Calculated properties

According to rev-vdW-DF2, the reaction SiH2Cl2* → SiH2Cl* + Cl* on Si-terminated IrSi(011) (axes b < a < c) precovered with 4.4 PF3 per nm² (supercell area of 1.57 nm²) has a TS Cl···Si distance (bond cleavage) of 2.17 Å, an imaginary frequency of the transition state (magnitude, rigid slab) of 76 1/cm, a q$_{Bader}$(ads) at the TS of -0.17 e and a ΔE$_{ZPE}$‡ for the forward reaction of -0.04 eV.
At the rev-vdW-DF2 level, the decomposition step of surface-bound cyclic CH(SiCl)CHCHCHCH to cyclic CH(Si)CHCHCHCH plus adsorbed Cl on Si/Ti-terminated Ti$_5$Si$_3$(0001) (remark: the program warned about an electronic state) shows a TS Cl···Si distance (bond cleavage) of 2.64 Å, an imaginary frequency of the transition state (magnitude, rigid slab) of 65 1/cm, a q$_{Bader}$(ads) at the TS of -1.94 e and a ΔE$_{ZPE}$‡ for the forward reaction of -0.01 eV.